Crystal & Symmetry & Functional & Remark & Formation energy [eV/atom] \\
\hline
Al2ZnB6 & P63/mmc & r2SCAN meta-GGA & - & 0.05 \\
CuAuSrGe2 & I-4m2 & HSE06 hybrid DFT & doubtful: it includes the strain energy of another functional's geometry & -0.43 \\